Computed values

r²SCAN gives a (0 1 0) slab of monoclinic Y3Co2Sn3 (space group No. 12) (6.5 Å thin film) a mean nearest-neighbour distance of 2.661 angstrom, a height difference between the highest and lowest nuclei in the film of 4.476 angstrom and a minimum distance between any two atoms of 2.421 angstrom.
r²SCAN gives a (1 1 0) slab of tetragonal HfIr5Al4 (space group No. 123) (4.2 Å thin film) a mean nearest-neighbour distance of 2.606 angstrom, a height difference between the highest and lowest nuclei in the film of 2.429 angstrom and a minimum distance between any two atoms of 2.577 angstrom.
r²SCAN predicts that a (1 0 0) slab of tetragonal AgIn2PSe2 (space group No. 119) (4.2 Å thin film) has a mean nearest-neighbour distance of 2.509 angstrom, a height difference between the highest and lowest nuclei in the film of 4.120 angstrom and a minimum distance between any two atoms of 2.452 angstrom.
r²SCAN predicts that the (100) surface of IrCuZnGa (space group I-4m2) (9.5 Å film) has a mean nearest-neighbour distance of 2.536 angstrom, a height difference between the highest and lowest nuclei in the film of 8.080 angstrom and a minimum distance between any two atoms of 2.437 angstrom.